{"compound": "RbSc2Br6", "space_group": "C2/m, no. 12", "method": "r2SCAN+rVV10", "ΔHf [eV/atom]": -1.9}
{"compound": "TlGaGeTe3", "space_group": "Cmcm, no. 63", "method": "r2SCAN+rVV10", "6s-projected local density of states at the Fermi level per eV per thallium atom": 0.00, "6p-projected local density of states at the Fermi level per eV per thallium atom": 0.001, "4s-projected local density of states at the Fermi level per eV per gallium atom": 0.007, "4p-projected local density of states at the Fermi level per eV per gallium atom": 0.004, "4s-projected local density of states at the Fermi level per eV per germanium atom": 0.014, "4p-projected local density of states at the Fermi level per eV per germanium atom": 0.010}
{"compound": "HfTaMo14", "space_group": "Cmmm, no. 65", "method": "r2SCAN meta-GGA", "volume [A^3/atom]": 16}
{"compound": "Sc4Ni2RhGa", "space_group": "R-3m, no. 166", "method": "r2SCAN meta-GGA", "R at λ = 450 nm [%]": 39, "R at λ = 550 nm [%]": 38, "R at λ = 633 nm [%]": 41, "R at λ = 650 nm [%]": 42}
{"compound": "Ga2TeSeS", "space_group": "Cc, no. 9", "method": "HSE06 hybrid DFT", "calculated minimum direct band gap [eV]": 2.58, "calculated band gap in the presence of spin-orbit coupling [eV]": 2.46, "calculated minimum direct band gap with spin-orbit coupling [eV]": 2.46}
{"compound": "CsHIF7", "space_group": "P-1, no. 2", "method": "r2SCAN shifted to the HSE06 gap", "lowest photon energy with direct absorption coefficient α_dir ≥ 1 μm⁻¹ [eV]": 6.45, "calculated blueshift of the absorption onset from the bandgap [eV]": 0.01, "lowest photon energy with direct absorption coefficient α_dir ≥ 10 μm⁻¹ [eV]": 6.49, "linear absorption coefficient (direct transitions, 589 nm) [per μm]": 0.00, "ideal PCE at 0.5 μm absorber thickness (direct transitions only) [%]": 0.0}
{"compound": "YZr3Fe8", "space_group": "R3m, no. 160", "method": "r2SCAN meta-GGA", "bulk modulus [GPa]": 125}
{"compound": "MnPd4Pt", "space_group": "Cmmm, no. 65", "method": "r2SCAN meta-GGA", "density of electronic states at εF [per eV per atom]": 0.64}
{"compound": "C10H11FeN4O3S", "space_group": "P-1, no. 2", "method": "r2SCAN+rVV10", "total magnetic moment per atom [μB per atom]": 0.0}
{"compound": "PrRu3B2", "space_group": "P6/mmm", "method": "r2SCAN meta-GGA", "reflectance dip wavelength [nm]": 520, "reflectivity at the dip [%]": 42}
{"compound": "NiPS", "space_group": "P213, no. 198", "method": "r2SCAN meta-GGA", "ε″ (interband, 0.5 eV)": 50, "ε″ (interband, 0.75 eV)": 37, "ε″ (interband, 1 eV)": 24, "ε″ (interband, 1.25 eV)": 18, "ε″ (interband, 1.5 eV)": 10, "ε″ (interband, 2 eV)": 12}
{"compound": "Na3Ac2NpTe6", "space_group": "C2/m, no. 12", "method": "r2SCAN+rVV10", "absolute value of the spin moment μS at the Np site (SOC included) [μB]": 3.72}
{"compound": "Rb3CeHo3Se8", "space_group": "R-3m", "method": "r2SCAN+rVV10", "ΔHf [eV/atom]": -2.0}
{"compound": "Y6CrGe2S14", "space_group": "P1", "method": "r2SCAN meta-GGA", "linear pressure coefficient of Eg [meV/GPa]": -3.6, "calculated volume deformation potential of the band gap aV [eV]": 0.22, "slope of ln(magnetic moment) vs. ln(volume)": 0.05, "K [GPa]": 61.8}
{"compound": "Sr2Pd3SnAs4", "space_group": "P-4m2, no. 115", "method": "r2SCAN meta-GGA", "ΔHf [eV/atom]": -0.7}
{"compound": "Rb2RhAgH6", "space_group": "P-3m1", "method": "r2SCAN meta-GGA", "minimum Rh–H interatomic distance [Å]": 1.67, "minimum Ag–H interatomic distance [Å]": 2.19, "minimum Rb–H interatomic distance [Å]": 3.01}